Task: estimate the ωB97X-D3(BJ) result for the reaction NiCl₂ + CH₃C(O)OH → Ni(CH₃C(O)O)Cl + HCl in the gas phase.
Answer: r(Ni–Cl) of the reacting bond in the first reactant 2.07 Å, Mayer bond index for the Ni-Cl bond that reacts in the first reactant 1.15, q_Hirshfeld(Ni) in the first reactant 0.41 e, reacting H-O bond distance in reactant 2 0.97 Å and Mayer bond order in reactant 2 of the H–O bond involved in the reaction 0.95